- SnZrSe₄ in Imm2, No. 44, ultrathin sheet, 2 layers: r2SCAN+rVV10 calculated electronic band gap 0.34 eV
- TiZrHfS₃Se₃ in R3, No. 146: TASK calculated electronic band gap 0.86 eV
- La₅NS₄ in R3̄m, No. 166, (112̄0) surface, 6.0 Å film: HISS calculated electronic band gap 0.00 eV
- MgNiP in P4/nmm, (100) surface, 11.3 Å film: hybrid DFT (HSE06) calculated electronic band gap 0.00 eV
- InAlGa₂Se₆ in Cm, No. 8: HSE06+D3 calculated electronic band gap 2.30 eV
- Ga₂AsSb in Pmn2₁, No. 31, (100) surface, 10.4 Å film: hybrid DFT (HSE06) calculated electronic band gap 1.22 eV; vs experiment: bulk GaAs0.5Sb0.5 (alloy, F-43m): band gap 0.81 eV
- Rh₂CaGeP in I4mm, No. 107: hybrid DFT (HSE06) calculated electronic band gap 0.00 eV
- Pt₂Ir in P3̄m1, No. 164, (101̄0) surface, 21.5 Å film: hybrid DFT (HSE06) calculated electronic band gap 0.00 eV
- In₅AgNi₂Pd₂ in P3m1, No. 156, (112̄0) surface, 8.8 Å film: DFT (PBEsol) calculated electronic band gap 0.00 eV
- MnCo3Ga4 in P4/mmm, (110) surface, 7.9 Å film: hybrid DFT (HSE06) calculated electronic band gap 0.00 eV
- CuCo in P4/nmm, No. 129, (100) surface, 3.6 Å film: DFT (PBEsol) calculated electronic band gap 0.00 eV
- ZrIrSi in Pnma, (100) surface, 6.5 Å film: hybrid DFT (HSE06) calculated electronic band gap 0.00 eV; vs experiment: bulk ZrIrSi (C37 (Co2Si type), Pnma): band gap 0 eV (a metal, no gap)
- AgPd₂Mg₇ in P3m1, No. 156, (112̄0) surface, 4.6 Å film: hybrid DFT (HSE06) calculated electronic band gap 0.00 eV
- SnGa₂Mn₂ in P3̄m1, No. 164, (101̄0) surface, 7.5 Å film: DFT (PBEsol) calculated electronic band gap 0.00 eV
- PtEr in Pnma, No. 62: DFT (PBEsol) calculated electronic band gap 0.00 eV
- FeCo3 in I4/mmm, (100) surface, 8.7 Å film: hybrid DFT (HSE06) calculated electronic band gap 0.00 eV